crystal	symmetry	method	Drude plasma energy ħΩ_p [eV]	square root of the mean-square Fermi velocity [×10⁵ m/s]	plasma frequency along the direction where it is lowest [eV]	largest intraband plasma frequency [eV]	spin polarization P of the electric current [%]
Tl3CeSb2S6	C2/m	r2SCAN+rVV10	0.27	1.84	0.21	0.35	-43